At the PBEsol level, AuSn (P2₁/m, No. 11) shows a resistivity ρ at 300 K of 11.9 uOhm cm. Experiment gives AuSn (P63/mmc) a resistivity of 8 μΩ cm (298 K). According to r²SCAN, B₆Sc₂W (P6/mmm, No. 191) has a resistivity ρ at 300 K of 12.8 uOhm cm. According to PBEsol, Al₄Cu₂Ir (Cmmm, No. 65) has a resistivity ρ at 300 K of 9.7 uOhm cm. At the r²SCAN level, AgAlPdZr (F4̄3m, No. 216) shows a resistivity ρ at 300 K of 49.7 uOhm cm. At the PBEsol level, Al₄CuW (I4/mmm, No. 139) shows a resistivity ρ at 300 K of 10.1 uOhm cm. According to r²SCAN, AgNRuSr₂ (P4/mmm, No. 123) (remark: doubtful) has a resistivity ρ at 300 K of 9.8 uOhm cm. According to PBEsol, Al₂GaN₂P (P3m1, No. 156) (-2.25% [112̄0] uniaxial strain, lateral dimensions fixed) has a resistivity ρ at 300 K of 43.4 uOhm cm. At the r²SCAN level, Hf₂N₄TiZr (P2/m, No. 10) shows a resistivity ρ at 300 K of 23.1 uOhm cm. At the r²SCAN level, Rh₂Ru (P3̄m1, No. 164) shows a resistivity ρ at 300 K of 7.0 uOhm cm. At the r²SCAN level, BaCuAl2 (R-3m) shows a resistivity ρ at 300 K of 30.0 uOhm cm. According to PBEsol, InRh₃ (I4/mmm, No. 139) has a resistivity ρ at 300 K of 50.6 uOhm cm. At the r²SCAN level, Al₃Hf₂Zr₂ (P6/mmm, No. 191) shows a resistivity ρ at 300 K of 25.7 uOhm cm. According to r²SCAN, LaNiRh (Imma, No. 74) has a resistivity ρ at 300 K of 36.2 uOhm cm. At the r²SCAN level, Ru₃Ti₄W (I4/mmm, No. 139) shows a resistivity ρ at 300 K of 20.8 uOhm cm. According to PBEsol, Au4Al (C2/m) (on the lattice of Zn4Al) has a resistivity ρ at 300 K of 6.2 uOhm cm. As measured, unstrained Au4Al (cubic) has a resistivity of 37.5 μΩ cm. According to r²SCAN, Al₄PtSi (R3̄m, No. 166) has a resistivity ρ at 300 K of 14.8 uOhm cm. According to PBEsol, GeNbSi₃W (P4/mmm, No. 123) has a resistivity ρ at 300 K of 17.0 uOhm cm. According to PBEsol, Al₄CuPd₂ (Cmmm, No. 65) has a resistivity ρ at 300 K of 10.3 uOhm cm. According to r²SCAN, SnTi₆Zn (Pm3̄, No. 200) has a resistivity ρ at 300 K of 86.2 uOhm cm. According to PBEsol, Al₄CuPtY₂ (Amm2, No. 38) has a resistivity ρ at 300 K of 23.9 uOhm cm. According to PBEsol, Al₃PtRu₂ (P4/mmm, No. 123) has a resistivity ρ at 300 K of 9.1 uOhm cm. At the PBEsol level, Pd₂Sc₂Zn (Immm, No. 71) shows a resistivity ρ at 300 K of 25.7 uOhm cm. At the r²SCAN level, La2PdSi (Amm2) (on the lattice of La2CuSi) shows a resistivity ρ at 300 K of 148.7 uOhm cm. According to r²SCAN, NiScSn (F4̄3m, No. 216) has a resistivity ρ at 300 K of 38.8 uOhm cm. At the r²SCAN level, ScZr3 (P-6m2) (on the lattice of YZr3) shows a resistivity ρ at 300 K of 94.6 uOhm cm. According to r²SCAN, Al₄Pt (R3̄m, No. 166) has a resistivity ρ at 300 K of 7.2 uOhm cm. According to r²SCAN, LaPt₂Zn₂ (P4/mmm, No. 123) has a resistivity ρ at 300 K of 20.1 uOhm cm. At the PBEsol level, Ni₃PdSi₄ (Amm2, No. 38) (-2% isotropic strain within the (100) plane) shows a resistivity ρ at 300 K of 12.0 uOhm cm. According to PBEsol, N₂SnTi₃ (P6₃/mmc, No. 194) has a resistivity ρ at 300 K of 51.8 uOhm cm. At the PBEsol level, Ge₂NSc₂Y₂ (I4/mmm, No. 139) shows a resistivity ρ at 300 K of 78.4 uOhm cm. At the PBEsol level, Hf2V3Rh (R-3m) shows a resistivity ρ at 300 K of 30.4 uOhm cm. According to r²SCAN, Ru₃Ta (I4/mmm, No. 139) has a resistivity ρ at 300 K of 18.5 uOhm cm.